DFT results

BiS18Sb3Si6 (space group P3) by GGA-PBEsol -> ΔHf -0.42 eV atom⁻¹
F8Mn3Zn (space group C222), V_F (q = 0) defect (site 3 of 3), calculated in a cell of 36 atoms by HSE (remark: not the ground state) -> average outward displacement of the defect's nearest neighbors -0.093 angstrom, maximum change in position of a host atom 0.251 angstrom
Heusler MgNi2Sb, Ag_Ni defect, on 1 of 16 sublattice sites by SevenNet-l3i5 (machine-learned potential) -> substitutional energy 0.62 eV
NbNi4 (space group Imma), (001) slab, thickness t = 12.2 Å by r²SCAN+rVV10 -> surface formation energy 2.80 J m⁻²
SnPtSe4 (space group P-3m1), neutral Se vacancy (site 1 of 4), 48-atom cell, from the pure elements by rVV10 -> formation enthalpy 1.88 eV
AcHO2 (space group P21/m), (100) slab, thickness t = 13.0 Å by r²SCAN -> E_vac − E_VBM 4.62 eV
GdFeO3-type O3TiY, Ge_O defect (4-fold site), on 1 of 24 sublattice sites by MACE-MPA-0 (machine-learned potential) -> substitutional energy 7.65 eV
Ge3Ti2Zr4 (space group Amm2) by GGA-PBEsol -> computed bandgap energy 0.00 eV